Computed values

| formula | space group | case | method | DOS near EF (about ±0.4 eV) [states/eV per atom] |
|---|---|---|---|---|
| monoclinic Ba₃TaSn₂O₉ | P2/m, monoclinic | neutral vacancy on the O sublattice (site 4 of 4), 30-atom cell | TASK | 0.001 |